Simulation summary

1. Sr4Zn (space group I4/mmm), neutral O interstitial, 25-atom cell: HSE12s DOS near E<sub>F</sub> (about ±0.4 eV) 0.916 states/eV per atom
2. ordered Ta<sub>0.8</sub>Nb<sub>0.2</sub>W (space group P4/mmm, tetragonal), Hf<sub>Nb</sub> center, 1/4 substitution: PBEsol DOS near E<sub>F</sub> (about ±0.4 eV) 0.768 states/eV per atom
3. TaVMo<sub>6</sub> (space group P4/mmm, tetragonal): PBEsol DOS near E<sub>F</sub> (about ±0.4 eV) 0.528 states/eV per atom
4. 1T-TaS<sub>2</sub>, Ti<sub>Ta</sub> center, 1/9 substitution: r2SCAN-L DOS near E<sub>F</sub> (about ±0.4 eV) 0.476 states/eV per atom
5. Ba4Ag3Ga (space group Pmm2): r²SCAN DOS near E<sub>F</sub> (about ±0.4 eV) 0.786 states/eV per atom
6. CaY<sub>2</sub>Ag<sub>6</sub> (space group P6/mmm, hexagonal): r2SCAN-L DOS near E<sub>F</sub> (about ±0.4 eV) 0.599 states/eV per atom
7. Zr<sub>3</sub>AlC<sub>2</sub> MAX phase, Cd<sub>Zr</sub> center (6-fold site), 1/18 substitution: PBEsol DOS near E<sub>F</sub> (about ±0.4 eV) 0.345 states/eV per atom
8. MgNbZn2 (space group P4/mmm): r²SCAN DOS near E<sub>F</sub> (about ±0.4 eV) 0.315 states/eV per atom
9. Mg<sub>5</sub>In<sub>6</sub>Al (space group Immm, orthorhombic), V<sub>In</sub><sup>0</sup> center (next to 1 Al, 4 In and 7 Mg), 36-atom simulation cell: LDA DOS near E<sub>F</sub> (about ±0.4 eV) 0.406 states/eV per atom
10. Ti<sub>5</sub>TaAl<sub>6</sub> (space group Cmmm, orthorhombic), vanadium-on-Ti substitution (next to 8 Al, 1 Ta and 3 Ti), 1/15 substitution: LDA DOS near E<sub>F</sub> (about ±0.4 eV) 0.804 states/eV per atom
11. Fe<sub>5</sub>CoPtNi<sub>5</sub> (space group Cm, monoclinic): PBEsol DOS near E<sub>F</sub> (about ±0.4 eV) 0.998 states/eV per atom, spin polarisation near the Fermi level -43.90 %, maximum local spin moment 2.665 μ_B, excess enthalpy over a mechanical mixture of C2/m Fe<sub>5</sub>Pt<sub>2</sub>Ni<sub>5</sub> and C2/m Fe<sub>5</sub>Co<sub>2</sub>Ni<sub>5</sub> -0.443 meV per atom
12. MnPd<sub>2</sub>Ga (space group P4/mmm, tetragonal), Pd<sub>Ga</sub><sup>0</sup> center, 32-atom simulation cell: HSE06 DOS near E<sub>F</sub> (about ±0.4 eV) 0.254 states/eV per atom, spin polarisation near the Fermi level -11.30 %, cell spin magnetic moment 38.08 μ_B, maximum local spin moment 4.440 μ_B
13. Zr<sub>2</sub>Ni<sub>12</sub>Si<sub>7</sub> (space group P-3, trigonal): HSEsol DOS near E<sub>F</sub> (about ±0.4 eV) 0.340 states/eV per atom
14. Ti<sub>3</sub>InN<sub>2</sub> (space group P6<sub>3</sub>/mmc, hexagonal), V<sub>In</sub><sup>0</sup> center, 48-atom simulation cell: PBEsol DOS near E<sub>F</sub> (about ±0.4 eV) 0.560 states/eV per atom
15. Ta2NbMoB4 (space group Amm2), neutral B vacancy (site 2 of 3), 24-atom cell: HSE06 DOS near E<sub>F</sub> (about ±0.4 eV) 0.186 states/eV per atom
16. WRh<sub>2</sub> (space group Fmmm, orthorhombic): r²SCAN DOS near E<sub>F</sub> (about ±0.4 eV) 0.737 states/eV per atom
17. Ba<sub>2</sub>PtCuSb<sub>2</sub> (space group P-6m2, hexagonal): HSE06 (remark: doubtful) DOS near E<sub>F</sub> (about ±0.4 eV) 0.265 states/eV per atom
18. La4Ga3Sn (space group Pmm2), Ge substituting for Ga (site 1 of 3), 1 in 12: PBEsol DOS near E<sub>F</sub> (about ±0.4 eV) 0.967 states/eV per atom
19. V2PdAgS4 (space group P-3m1): v2-sregTM DOS near E<sub>F</sub> (about ±0.4 eV) 0.430 states/eV per atom
20. MgPbSnS3 (space group P3m1): PBEsol DOS near E<sub>F</sub> (about ±0.4 eV) 0.048 states/eV per atom
21. Ti<sub>3</sub>Ge (space group I4/mmm, tetragonal), Bi<sub>Ge</sub> center, 1/9 substitution: r2SCAN+SOC DOS near E<sub>F</sub> (about ±0.4 eV) 1.035 states/eV per atom
22. MnNi<sub>6</sub>Zn (space group P-6m2, hexagonal), Zn<sub>Ni</sub><sup>0</sup> center (site 1 of 2), 24-atom simulation cell: HSE06 DOS near E<sub>F</sub> (about ±0.4 eV) 0.286 states/eV per atom, spin polarisation near the Fermi level -24.13 %, cell spin magnetic moment 22.66 μ_B, maximum local spin moment 3.910 μ_B
23. NbVB<sub>2</sub> (space group I4<sub>1</sub>md, tetragonal): HSE12s DOS near E<sub>F</sub> (about ±0.4 eV) 0.255 states/eV per atom
24. NiCuGa4 (space group Fmmm): MS2 DOS near E<sub>F</sub> (about ±0.4 eV) 0.423 states/eV per atom
25. fluorite-type PtAl<sub>2</sub>, Mn<sub>Pt</sub> center, 1/8 substitution: HSE12s DOS near E<sub>F</sub> (about ±0.4 eV) 0.364 states/eV per atom, spin polarisation near the Fermi level -8.43 %, cell spin magnetic moment 4.624 μ_B, maximum local spin moment 4.564 μ_B
26. MgHfPt<sub>14</sub> (space group P4/mmm, tetragonal), V<sub>Pt</sub><sup>0</sup> center (site 4 of 5), 32-atom simulation cell: r2SCAN+SOC DOS near E<sub>F</sub> (about ±0.4 eV) 0.926 states/eV per atom
27. NaCu4Se2S2 (space group P3m1): r²SCAN DOS near E<sub>F</sub> (about ±0.4 eV) 0.276 states/eV per atom
28. Co<sub>4</sub>Pd<sub>3</sub> (space group P3m1, trigonal), Ir<sub>Co</sub> center (site 2 of 8), with 4.17% iridium: r2SCAN+rVV10 DOS near E<sub>F</sub> (about ±0.4 eV) 0.840 states/eV per atom, spin polarisation near the Fermi level -66.73 %, cell spin magnetic moment 51.53 μ_B, maximum local spin moment 2.179 μ_B
29. Ta<sub>2</sub>Sn<sub>3</sub>SSe<sub>9</sub> (space group P3m1, trigonal), V<sub>Se</sub><sup>0</sup> center (site 2 of 9), 45-atom simulation cell: rev-vdW-DF2 DOS near E<sub>F</sub> (about ±0.4 eV) 0.310 states/eV per atom
30. Ca<sub>2</sub>Pd<sub>4</sub>InSb<sub>3</sub> (space group P-4m2, tetragonal): r2SCAN+SOC DOS near E<sub>F</sub> (about ±0.4 eV) 0.466 states/eV per atom
31. Y<sub>3</sub>Zn<sub>11</sub> (space group C2/m, monoclinic), O<sub>i</sub><sup>0</sup> center, 28-atom simulation cell: PBEsol DOS near E<sub>F</sub> (about ±0.4 eV) 0.406 states/eV per atom
32. CaMg<sub>8</sub>Pd<sub>4</sub> (space group C2/m, monoclinic), Ag<sub>Pd</sub> center, 1/8 substitution: HSE06 DOS near E<sub>F</sub> (about ±0.4 eV) 0.366 states/eV per atom